Simulation summary

| compound | space group | functional | remark | result |
|---|---|---|---|---|
| TlLiHPO3 | #5 | r²SCAN+rVV10 | - | number of electrons in occupied 6s states per Tl atom 1.8; occupied Tl 6s band center relative to the valence band maximum -2.57 eV; number of electrons in occupied 6p states per Tl atom 0.6; occupied Tl 6p band center relative to the valence band maximum -2.84 eV; number of electrons in occupied 1s states per H atom 1.1; occupied H 1s band center relative to the valence band maximum -4.14 eV |
| Zn3ZrHf | #63 | r²SCAN | - | formation energy from the elements -0.29 eV atom⁻¹ |
| SnGa2Ba5 | #140 | r²SCAN | - | formation energy from the elements -0.53 eV atom⁻¹ |
| Pb3Po2I2 | #12 | r²SCAN+rVV10 | - | Bader volume averaged over Pb sites 28.8 Å³; Bader volume averaged over Po sites 45.9 Å³; Bader volume averaged over I sites 48.6 Å³ |
| SnAuP2 | #12 | r²SCAN | - | optical dielectric constant (real part, 633 nm) 2.7; dielectric loss factor ε″ at 633 nm wavelength 16 |
| orthorhombic Pr2SiO4Te | - | HSE06 | 4f levels left out | theoretical minimum vertical gap between the valence and conduction bands 2.88 eV; theoretical energy gap including spin-orbit interaction 2.80 eV; theoretical min. direct gap (incl. SOC) 2.80 eV |
| SrSn2F6 | C2/c | r²SCAN | - | hole eff. mass (16° from ab-plane normal) 1.6 m_0; effective mass of holes at 16° to the a-axis 3.5 m_0; b-axis hole effective mass 8.8 m_0 |
| Li3CeTh2Te6 | C2/m | r²SCAN+rVV10 | - | Bader volume averaged over Li sites 4.2 Å³; Bader volume averaged over Ce sites 23.1 Å³; Bader volume averaged over Th sites 25.0 Å³; Bader volume averaged over Te sites 44.9 Å³ |